Relaxed structures from a DFT study of Au on Si's site at the Frank partial of vacancy type in Si (Fd-3m)

They can include metastable forms and reference structures, such as a clean host or a free molecule. Learned potentials proposed many of the starting structures, and made any amorphous part.

The defect in the dipole's cell (AuSi615, net moment 1 μB), relaxed in r2SCAN:
616
Lattice="21.269 -20.057 -2.2998 19.0102 20.057 1.6686 0 0 15.3992" pbc="T T T"
Si 34.033 -6.05 -0.566
Si 34.048 -3.658 -0.579
Si 36.282 -2.788 -0.595
Si 36.347 -0.395 -0.606
Si 31.851 -7.045 -0.538
Si 29.627 -3.176 -0.547
Si 22.985 -13.377 -0.353
Si 23.017 -11.024 -0.36
Si 29.703 -10.589 -0.44
Si 25.246 -10.149 -0.39
Si 25.283 -7.788 -0.392
Si 20.729 -7.291 -0.356
Si 27.474 -6.783 -0.426
Si 20.726 -4.983 -0.357
Si 27.515 -4.405 -0.41
Si 16.344 -4.164 -0.351
Si 22.924 -4.202 -0.365
Si 18.621 -1.132 -0.402
Si 18.428 -17.276 -0.315
Si 20.701 -16.52 -0.33
Si 20.729 -14.169 -0.329
Si 16.172 -13.324 -0.288
Si 16.189 -10.961 -0.285
Si 18.471 -10.339 -0.322
Si 18.49 -8.019 -0.334
Si 14.015 -6.881 -0.29
Si 14.036 -4.546 -0.331
Si 22.758 -1.921 -0.317
Si 24.864 -1.097 -0.262
Si 11.752 -9.719 -0.187
Si 11.725 -7.33 -0.158
Si 24.87 1.168 -0.171
Si 7.352 -6.058 -0.078
Si 7.387 -3.638 -0.035
Si 9.656 -2.889 -0.043
Si 0.569 0.396 0.041
Si 2.816 -0.378 0.058
Si 7.308 0.44 0.14
Si 27.145 1.369 0.082
Si 9.545 -0.349 0.248
Si 30.763 0.346 1.169
Si 32.919 -2.873 1.348
Si 13.185 -1.369 1.265
Si 32.989 -0.436 1.261
Si 39.71 -0.377 1.335
Si 37.468 0.397 1.327
Si 30.721 -6.334 1.403
Si 30.75 -3.915 1.377
Si 15.465 -1.137 1.413
Si 30.609 2.893 1.4
Si 32.876 3.649 1.392
Si 32.909 6.069 1.424
Si 26.357 -13.251 1.545
Si 26.385 -10.874 1.531
Si 28.566 -9.875 1.493
Si 28.606 -7.486 1.488
Si 24.114 -7.13 1.539
Si 24.116 -4.803 1.55
Si 26.305 -3.851 1.53
Si 19.601 -1.917 1.547
Si 15.444 1.128 1.502
Si 28.543 7.347 1.496
Si 28.514 9.735 1.526
Si 21.849 -17.284 1.594
Si 24.108 -16.485 1.581
Si 17.305 -14.126 1.63
Si 24.129 -14.121 1.57
Si 19.583 -13.421 1.601
Si 19.611 -11.082 1.598
Si 21.866 -10.311 1.57
Si 15.098 -10.098 1.648
Si 21.888 -7.979 1.565
Si 15.098 -7.753 1.631
Si 17.388 -7.242 1.593
Si 17.411 -4.944 1.578
Si 19.628 -4.223 1.569
Si 12.964 -3.655 1.593
Si 21.74 -1.142 1.599
Si 21.693 1.158 1.645
Si 17.555 1.951 1.557
Si 23.928 4.199 1.643
Si 26.233 4.576 1.624
Si 26.251 6.908 1.604
Si 21.768 8.052 1.645
Si 21.786 10.368 1.649
Si 24.07 10.981 1.611
Si 24.086 13.342 1.628
Si 12.825 -10.652 1.722
Si 26.071 -1.561 1.669
Si 23.831 1.929 1.718
Si 17.34 4.227 1.669
Si 12.763 4.42 1.738
Si 19.534 5.01 1.656
Si 19.532 7.317 1.668
Si 14.979 7.808 1.716
Si 15.012 10.168 1.724
Si 17.239 11.046 1.692
Si 17.272 13.398 1.696
Si 19.527 14.192 1.672
Si 19.558 16.542 1.684
Si 21.832 17.295 1.673
Si 8.408 -7 1.831
Si 10.653 -6.372 1.792
Si 10.659 -3.952 1.84
Si 12.79 6.8 1.758
Si 10.554 10.606 1.778
Si 3.971 -3.55 1.921
Si 6.243 -2.804 1.909
Si 10.684 3.145 1.937
Si 6.22 3.664 1.944
Si 6.229 6.06 1.917
Si 8.407 7.062 1.884
Si 6.191 -0.389 2.04
Si 27.688 0.131 2.046
Si 3.953 0.409 1.995
Si 3.985 2.804 1.956
Si 10.572 0.677 2.229
Si 29.705 -0.674 3.016
Si 12.622 -0.118 3.137
Si 36.316 -0.394 3.236
Si 34.08 0.4 3.209
Si 31.858 -7.058 3.325
Si 34.033 -6.049 3.285
Si 34.047 -3.654 3.274
Si 29.584 -3.143 3.273
Si 36.279 -2.788 3.257
Si 34.017 2.815 3.304
Si 36.287 3.567 3.285
Si 29.705 -10.594 3.411
Si 27.469 -6.789 3.422
Si 27.5 -4.412 3.432
Si 16.444 -1.902 3.367
Si 14.245 1.584 3.435
Si 29.605 3.965 3.356
Si 29.61 6.386 3.399
Si 31.854 7.016 3.364
Si 18.42 -17.278 3.538
Si 20.696 -16.523 3.522
Si 20.726 -14.172 3.523
Si 22.983 -13.381 3.499
Si 23.015 -11.029 3.491
Si 18.467 -10.343 3.528
Si 25.244 -10.154 3.461
Si 18.485 -8.024 3.516
Si 25.279 -7.795 3.458
Si 20.724 -7.297 3.493
Si 20.717 -4.99 3.492
Si 14.028 -4.551 3.521
Si 16.333 -4.171 3.502
Si 22.916 -4.211 3.48
Si 22.736 -1.932 3.529
Si 18.583 -1.133 3.461
Si 18.517 1.166 3.503
Si 20.65 1.945 3.547
Si 25.157 7.787 3.527
Si 25.16 10.127 3.529
Si 27.437 10.668 3.468
Si 16.168 -13.328 3.563
Si 16.185 -10.965 3.566
Si 14.009 -6.886 3.561
Si 24.84 -1.105 3.57
Si 27.295 3.688 3.553
Si 13.962 3.865 3.637
Si 20.629 4.25 3.573
Si 16.146 4.817 3.607
Si 22.843 4.977 3.56
Si 16.146 7.146 3.631
Si 22.868 7.273 3.563
Si 18.37 7.999 3.601
Si 18.39 10.332 3.61
Si 20.642 11.108 3.58
Si 20.672 13.445 3.591
Si 16.128 14.138 3.627
Si 22.952 14.142 3.564
Si 16.153 16.501 3.629
Si 18.41 17.303 3.615
Si 11.748 -9.722 3.665
Si 11.721 -7.333 3.693
Si 24.801 1.161 3.669
Si 11.655 7.496 3.697
Si 11.691 9.888 3.698
Si 13.872 10.886 3.657
Si 13.902 13.262 3.655
Si 7.354 -6.058 3.774
Si 7.389 -3.638 3.816
Si 9.659 -2.889 3.809
Si 9.549 6.327 3.807
Si 2.816 -0.379 3.912
Si 0.569 0.395 3.898
Si 27.071 1.404 3.86
Si 7.357 2.878 3.871
Si 9.538 3.894 3.856
Si 7.311 0.44 3.988
Si 9.547 -0.349 4.096
Si 30.694 0.353 5.016
Si 13.184 -1.368 5.125
Si 32.939 -0.428 5.101
Si 30.71 -6.311 5.244
Si 30.721 -3.878 5.21
Si 32.902 -2.864 5.192
Si 39.69 -0.376 5.183
Si 37.438 0.394 5.175
Si 30.594 2.895 5.247
Si 32.864 3.646 5.242
Si 28.568 -9.876 5.341
Si 28.607 -7.487 5.333
Si 15.463 -1.139 5.281
Si 32.903 6.066 5.274
Si 28.537 7.344 5.347
Si 21.851 -17.284 5.443
Si 24.11 -16.485 5.431
Si 24.13 -14.121 5.421
Si 26.358 -13.251 5.395
Si 19.606 -11.087 5.45
Si 26.386 -10.874 5.381
Si 21.862 -10.315 5.421
Si 21.883 -7.982 5.415
Si 17.383 -7.247 5.444
Si 24.11 -7.133 5.389
Si 17.406 -4.948 5.429
Si 24.109 -4.806 5.396
Si 19.623 -4.227 5.419
Si 26.297 -3.853 5.373
Si 12.963 -3.657 5.446
Si 19.59 -1.921 5.397
Si 21.726 -1.143 5.446
Si 15.439 1.127 5.377
Si 17.548 1.95 5.447
Si 26.24 6.927 5.446
Si 28.511 9.733 5.377
Si 17.296 -14.132 5.483
Si 19.576 -13.426 5.453
Si 15.092 -10.105 5.499
Si 15.094 -7.759 5.482
Si 26.044 -1.563 5.494
Si 21.635 1.156 5.481
Si 23.757 1.938 5.538
Si 17.339 4.227 5.52
Si 23.912 4.206 5.48
Si 26.214 4.603 5.457
Si 19.532 5.011 5.501
Si 19.531 7.318 5.52
Si 21.766 8.053 5.491
Si 21.786 10.369 5.497
Si 17.239 11.045 5.543
Si 24.069 10.983 5.466
Si 24.087 13.344 5.481
Si 17.271 13.397 5.548
Si 19.526 14.191 5.524
Si 19.557 16.541 5.537
Si 21.831 17.293 5.524
Si 12.819 -10.66 5.573
Si 10.651 -6.377 5.645
Si 12.763 4.421 5.59
Si 12.789 6.801 5.609
Si 14.98 7.807 5.566
Si 15.012 10.167 5.576
Si 10.558 10.597 5.636
Si 8.407 -7.006 5.684
Si 10.659 -3.955 5.692
Si 8.408 7.058 5.734
Si 3.972 -3.551 5.772
Si 6.244 -2.803 5.758
Si 27.648 0.147 5.799
Si 3.958 0.41 5.844
Si 3.986 2.804 5.805
Si 10.682 3.147 5.788
Si 6.221 3.664 5.793
Si 6.229 6.059 5.767
Si 6.195 -0.388 5.889
Si 10.563 0.679 6.078
Si 29.626 -0.662 6.899
Si 12.606 -0.119 6.99
Si 34.024 -6.041 7.135
Si 34.029 -3.647 7.123
Si 29.568 -3.124 7.126
Si 36.265 -2.787 7.107
Si 36.284 -0.394 7.088
Si 34.033 0.396 7.062
Si 36.273 3.562 7.138
Si 31.84 -7.029 7.177
Si 16.464 -1.9 7.229
Si 33.996 2.808 7.157
Si 29.591 3.955 7.209
Si 31.846 7.006 7.215
Si 22.984 -13.379 7.348
Si 23.016 -11.026 7.341
Si 29.702 -10.587 7.263
Si 25.245 -10.152 7.311
Si 25.279 -7.792 7.306
Si 20.72 -7.3 7.344
Si 27.471 -6.792 7.266
Si 20.714 -4.994 7.342
Si 27.502 -4.417 7.27
Si 22.911 -4.215 7.327
Si 18.61 -1.133 7.33
Si 14.223 1.584 7.294
Si 29.602 6.376 7.252
Si 27.435 10.659 7.321
Si 18.424 -17.277 7.384
Si 20.699 -16.521 7.37
Si 20.728 -14.171 7.372
Si 16.154 -13.339 7.416
Si 16.176 -10.976 7.417
Si 18.46 -10.349 7.38
Si 18.48 -8.03 7.367
Si 14.008 -6.89 7.413
Si 14.031 -4.553 7.373
Si 16.338 -4.17 7.357
Si 22.721 -1.937 7.375
Si 24.819 -1.107 7.398
Si 18.558 1.167 7.381
Si 20.702 1.945 7.438
Si 27.273 3.735 7.379
Si 20.619 4.249 7.421
Si 22.821 4.987 7.393
Si 22.863 7.28 7.411
Si 25.153 7.777 7.385
Si 25.158 10.12 7.384
Si 20.644 11.104 7.432
Si 20.674 13.442 7.442
Si 22.952 14.143 7.416
Si 11.742 -9.735 7.516
Si 11.719 -7.341 7.545
Si 24.709 1.16 7.474
Si 26.949 1.47 7.547
Si 13.963 3.868 7.489
Si 16.15 4.82 7.46
Si 16.147 7.147 7.482
Si 18.371 7.999 7.453
Si 18.391 10.331 7.461
Si 13.871 10.888 7.508
Si 13.899 13.266 7.508
Si 16.126 14.14 7.479
Si 16.148 16.503 7.481
Si 18.405 17.304 7.466
Si 7.352 -6.058 7.624
Si 11.655 7.497 7.551
Si 11.691 9.888 7.556
Si 7.387 -3.638 7.665
Si 9.657 -2.889 7.659
Si 0.569 0.396 7.739
Si 7.357 2.878 7.722
Si 9.537 3.895 7.707
Si 9.548 6.328 7.659
Si 2.816 -0.378 7.756
Si 7.309 0.441 7.839
Si 9.544 -0.349 7.947
Si 30.638 0.338 8.894
Si 13.177 -1.37 8.972
Si 32.92 -0.431 8.982
Si 39.697 -0.376 9.023
Si 37.449 0.396 9.008
Si 30.697 -6.282 9.107
Si 30.693 -3.832 9.083
Si 32.894 -2.862 9.052
Si 15.456 -1.138 9.126
Si 30.557 2.857 9.1
Si 32.839 3.626 9.1
Si 32.885 6.043 9.126
Si 26.359 -13.249 9.245
Si 26.386 -10.87 9.231
Si 28.566 -9.866 9.194
Si 28.601 -7.473 9.189
Si 24.113 -7.13 9.238
Si 24.114 -4.803 9.241
Si 26.297 -3.868 9.206
Si 27.8 0.049 9.181
Si 15.433 1.128 9.224
Si 28.526 7.32 9.204
Si 28.506 9.717 9.231
Si 21.851 -17.284 9.291
Si 24.11 -16.485 9.28
Si 17.303 -14.128 9.329
Si 24.131 -14.121 9.27
Si 19.581 -13.421 9.301
Si 19.611 -11.082 9.298
Si 21.865 -10.31 9.271
Si 15.069 -10.132 9.349
Si 21.889 -7.976 9.263
Si 15.083 -7.778 9.332
Si 17.378 -7.253 9.296
Si 17.412 -4.951 9.282
Si 19.635 -4.222 9.274
Si 12.961 -3.658 9.295
Si 19.632 -1.915 9.267
Si 26.108 -1.572 9.262
Si 21.781 -1.135 9.323
Si 17.542 1.951 9.297
Si 23.892 4.217 9.306
Si 26.192 4.576 9.317
Si 26.234 6.908 9.309
Si 21.768 8.047 9.347
Si 24.07 10.98 9.319
Si 24.086 13.341 9.332
Si 12.786 -10.708 9.422
Si 21.731 1.163 9.378
Si 23.879 1.948 9.447
Si 17.344 4.228 9.374
Si 12.763 4.42 9.44
Si 19.541 5.01 9.359
Si 19.532 7.317 9.372
Si 14.98 7.808 9.416
Si 15.013 10.168 9.424
Si 21.787 10.364 9.351
Si 17.24 11.045 9.392
Si 17.272 13.398 9.397
Si 19.528 14.191 9.373
Si 19.558 16.541 9.384
Si 21.832 17.294 9.373
Si 8.406 -7.006 9.532
Si 10.65 -6.377 9.493
Si 10.657 -3.956 9.541
Si 12.791 6.799 9.46
Si 10.549 10.616 9.487
Si 3.971 -3.55 9.621
Si 6.243 -2.803 9.608
Si 10.682 3.146 9.638
Si 6.221 3.665 9.643
Si 6.23 6.061 9.617
Si 8.407 7.063 9.585
Si 6.191 -0.388 9.738
Si 3.954 0.41 9.692
Si 3.986 2.804 9.655
Si 10.562 0.679 9.928
Si 12.605 -0.12 10.839
Si 29.631 -0.542 10.889
Si 36.321 -0.394 10.925
Si 34.088 0.4 10.897
Si 31.85 -7.044 11.011
Si 34.03 -6.047 10.98
Si 34.044 -3.654 10.966
Si 29.524 -3.073 11.008
Si 36.277 -2.787 10.951
Si 34.012 2.812 11.003
Si 36.283 3.566 10.983
Si 29.703 -10.589 11.11
Si 27.466 -6.774 11.122
Si 27.477 -4.392 11.137
Si 16.454 -1.902 11.07
Si 14.223 1.584 11.143
Si 29.444 3.762 11.078
Si 29.515 6.268 11.108
Si 31.785 6.932 11.065
Si 18.427 -17.277 11.232
Si 20.701 -16.521 11.219
Si 20.73 -14.17 11.221
Si 22.986 -13.378 11.198
Si 23.018 -11.025 11.19
Si 18.478 -10.324 11.226
Si 25.246 -10.149 11.161
Si 18.509 -7.998 11.215
Si 25.279 -7.788 11.158
Si 20.756 -7.25 11.192
Si 20.775 -4.928 11.191
Si 14.029 -4.555 11.22
Si 16.335 -4.171 11.203
Si 22.99 -4.112 11.18
Si 22.939 -1.796 11.221
Si 18.597 -1.134 11.168
Si 18.555 1.166 11.223
Si 27.034 3.455 11.238
Si 25.156 7.769 11.242
Si 25.16 10.115 11.236
Si 27.434 10.66 11.169
Si 16.168 -13.322 11.259
Si 16.192 -10.958 11.264
Si 14.007 -6.891 11.26
Si 25.102 -0.917 11.264
Si 25.21 1.424 11.298
Si 20.701 1.942 11.28
Si 13.962 3.867 11.339
Si 20.638 4.248 11.277
Si 16.149 4.821 11.309
Si 22.853 4.969 11.265
Si 16.146 7.149 11.332
Si 22.867 7.266 11.268
Si 18.371 8 11.303
Si 18.391 10.332 11.311
Si 20.644 11.104 11.282
Si 20.673 13.443 11.291
Si 16.126 14.14 11.325
Si 22.952 14.143 11.265
Si 16.149 16.503 11.324
Si 18.407 17.304 11.312
Si 11.741 -9.737 11.362
Si 11.718 -7.343 11.391
Si 11.654 7.497 11.396
Si 11.691 9.888 11.397
Si 13.871 10.889 11.354
Si 13.899 13.266 11.351
Si 7.352 -6.058 11.473
Si 7.386 -3.638 11.515
Si 9.656 -2.89 11.508
Au 27.718 1.012 11.475
Si 9.548 6.327 11.508
Si 2.814 -0.378 11.606
Si 0.566 0.396 11.587
Si 7.356 2.878 11.571
Si 9.537 3.895 11.556
Si 7.307 0.44 11.688
Si 9.542 -0.349 11.795
Si 13.177 -1.372 12.819
Si 33.053 -0.445 12.829
Si 30.845 0.34 12.8
Si 30.712 -6.307 12.935
Si 30.725 -3.873 12.898
Si 32.921 -2.873 12.894
Si 39.702 -0.376 12.876
Si 37.457 0.396 12.863
Si 32.86 3.642 12.939
Si 28.566 -9.868 13.04
Si 28.604 -7.476 13.034
Si 15.455 -1.139 12.973
Si 30.594 2.852 12.975
Si 32.902 6.057 12.974
Si 28.528 7.319 13.048
Si 21.852 -17.284 13.142
Si 24.11 -16.485 13.13
Si 24.131 -14.121 13.12
Si 19.582 -13.419 13.149
Si 26.359 -13.249 13.094
Si 19.612 -11.079 13.146
Si 26.387 -10.871 13.08
Si 21.866 -10.307 13.118
Si 21.891 -7.973 13.114
Si 17.396 -7.234 13.141
Si 24.115 -7.125 13.089
Si 17.425 -4.936 13.125
Si 24.12 -4.795 13.105
Si 19.647 -4.211 13.115
Si 26.298 -3.844 13.095
Si 12.961 -3.659 13.143
Si 19.653 -1.906 13.081
Si 21.807 -1.133 13.126
Si 15.433 1.126 13.071
Si 17.542 1.951 13.138
Si 26.246 6.869 13.147
Si 28.505 9.717 13.073
Si 17.304 -14.125 13.177
Si 15.1 -10.096 13.196
Si 15.104 -7.75 13.179
Si 21.817 1.164 13.159
Si 23.992 1.936 13.218
Si 17.346 4.229 13.22
Si 23.897 4.209 13.217
Si 26.199 4.524 13.189
Si 19.543 5.011 13.206
Si 19.532 7.317 13.222
Si 21.769 8.046 13.198
Si 21.787 10.364 13.2
Si 17.239 11.047 13.241
Si 24.07 10.98 13.168
Si 24.086 13.342 13.181
Si 17.271 13.399 13.245
Si 19.526 14.192 13.221
Si 19.557 16.542 13.233
Si 21.831 17.295 13.222
Si 12.826 -10.654 13.27
Si 10.65 -6.378 13.341
Si 26.136 -1.547 13.264
Si 12.761 4.423 13.288
Si 12.789 6.801 13.307
Si 14.978 7.81 13.265
Si 15.012 10.17 13.273
Si 10.554 10.606 13.328
Si 8.406 -7.007 13.38
Si 10.657 -3.956 13.389
Si 8.408 7.062 13.434
Si 3.971 -3.549 13.47
Si 6.242 -2.802 13.457
Si 3.954 0.41 13.543
Si 3.985 2.804 13.505
Si 10.681 3.147 13.487
Si 6.22 3.665 13.493
Si 6.23 6.06 13.467
Si 6.191 -0.388 13.589
Si 27.813 0.057 13.72
Si 10.56 0.678 13.776
Si 29.792 -0.743 14.635
Si 12.602 -0.121 14.685
Si 34.124 0.398 14.772
Si 34.017 2.812 14.85
Si 36.287 3.568 14.832
Si 16.473 -1.896 14.908
Si 29.608 3.96 14.912
Si 31.854 7.013 14.913
Si 18.596 1.169 15.039
Si 14.217 1.584 14.986
Si 29.612 6.379 14.952
Si 27.435 10.659 15.016
Si 20.752 1.941 15.077
Si 27.304 3.655 15.115
Si 20.628 4.244 15.129
Si 22.83 4.977 15.136
Si 22.871 7.271 15.119
Si 25.163 7.759 15.079
Si 25.162 10.107 15.078
Si 20.643 11.106 15.13
Si 20.673 13.444 15.14
Si 22.951 14.145 15.113
Si 13.962 3.868 15.186
Si 16.149 4.822 15.156
Si 16.145 7.15 15.18
Si 11.654 7.497 15.246
Si 18.369 8.001 15.151
Si 11.691 9.888 15.246
Si 18.39 10.333 15.16
Si 13.872 10.888 15.205
Si 13.901 13.264 15.202
Si 16.127 14.14 15.175
Si 16.151 16.503 15.175
Si 18.408 17.304 15.162
Si 7.356 2.878 15.421
Si 9.537 3.894 15.406
Si 9.548 6.327 15.357
